Task: estimate the r2SCAN result for the (110) facet of Ni1 P1 S1 (No. 14) (7.7 Å slab).
Answer: work function φ 5.20 eV

Q: What does LDA give for a free-standing 2D crystal of Hf1 Pt1 Se2 Te2 (No. 8) (3-layer stack) (remark: doubtful)?
A: The work function φ is 5.08 eV.

Task: estimate the LDA result for a (101) surface slab of Ca2 Pd3 Sc1 (slab thickness of about 10 Å, indexed in the ordered cell, Ca atoms nearest the surface replaced with La).
Answer: work function φ 3.31 eV

Task: estimate the vdW-DF-C09 result for the (10-10) facet of Ca2 Hf1 Ir3 (No. 194) (4.9 Å slab).
Answer: work function φ 2.23 eV

Task: estimate the vdW-DF3-opt2 result for the (11-20) surface of Ta2NbWC2 (P3m1) (6.2 Å film).
Answer: work function φ 4.02 eV

Q: What does r2SCAN give for a (100) surface slab of Pt5 Ti1 (roughly 10 Å in thickness, outermost Pt sites occupied by Ir)?
A: The work function φ is 5.27 eV.

Q: What does HSE06 give for the (100) facet of In1 Ir2 Zr1 (No. 139) (4.3 Å slab)?
A: The work function φ is 4.00 eV.

Task: estimate the r2SCAN result for the (11-20) surface of TiMoAlC (P63mc) (7.5 Å film).
Answer: work function φ 3.62 eV

Q: What does HSE06 give for a (010) surface slab of Nb5 Ni1 (around 13 Å thick, {110} surface in the parent cubic setting, substitutional V on the outermost Nb sites)?
A: The work function φ is 4.34 eV.

Task: estimate the PBEsol result for the (010) facet of orthorhombic MnCoGe (3.7 Å slab).
Answer: work function φ 4.51 eV

Q: What does PBEsol give for the (10-11) facet of Al4 Cu2 Fe1 (No. 166) (10.5 Å slab)?
A: The work function φ is 4.10 eV.

Q: What does SG4 give for a (10-10) surface slab of As2 Ga1 Y6 (~14 Å thick, indexed on the ordered crystal's axes)?
A: The work function φ is 2.85 eV.

Task: estimate the r2SCAN result for the (10-10) facet of Sn1 Zr2 (No. 194) (8.7 Å slab).
Answer: work function φ 3.96 eV

Task: estimate the r2SCAN result for a (001) surface slab of Ag6 Au3 In2 (~10 Å thick, indexed on the ordered crystal's axes).
Answer: work function φ 4.23 eV

Q: What does WC give for a (100) surface slab of Al1 Au2 La1 Zn1 (roughly 8 Å in thickness, outermost Al sites occupied by Ge)?
A: The work function φ is 3.44 eV.

Task: estimate the HSE06 result for a (100) surface slab of Ir2 Si2 Sr1 (slab thickness of about 8 Å, indexed in the ordered cell, Ir atoms nearest the surface replaced with Co).
Answer: work function φ 3.65 eV

Q: What does r2SCAN give for the (110) facet of Ni1 Pt3 (No. 47) (4.4 Å slab)?
A: The work function φ is 5.48 eV.

Q: What does TASK give for the (10-10) surface of La2PdAl6 (P-3m1) (15.7 Å film)?
A: The work function φ is 2.62 eV.

Task: estimate the r2SCAN result for a (010) surface slab of Pt2 Si3 Ta1 (slab thickness of about 9 Å, indexed in the ordered cell, Ta atoms nearest the surface replaced with Hf).
Answer: work function φ 4.02 eV

Q: What does optB88-vdW give for the (110) facet of Cu2 Mg1 Sc1 (No. 225) (4.5 Å slab)?
A: The work function φ is 3.13 eV.

Task: estimate the PBEsol result for a (001) film of Cu2Al (about 8 Å thick ({0001} on the underlying hexagonal axes), with In for the outermost Al).
Answer: work function φ 4.40 eV

Task: estimate the PBEsol result for the (110) facet of Fe1 Mo2 Ta3 (No. 123) (4.5 Å slab).
Answer: work function φ 4.53 eV

Task: estimate the HSE06 result for the (110) facet of Al4 Ni1 Zn1 (No. 141) (4.1 Å slab).
Answer: work function φ 4.34 eV

Task: estimate the PBEsol result for the (11-20) surface of Ti2Ta2Ru3Cu (R3m) (6.6 Å film).
Answer: work function φ 4.50 eV